Computed values

crystal	method	E_grafting [eV per site]	ionization energy [eV]	Eea [eV]
Si(111) terminated with 2/3 H and 1/3 Cl	VASP (PBE)	-0.220	5.21	4.63